Simulation summary

[HSE] tetragonal LaAuOSe in P4bm, #100: computed electronic band gap = 2.04 eV
[HSE] triclinic Cr₁₄MoO₂₄ in P1̄, #2: computed electronic band gap = 2.01 eV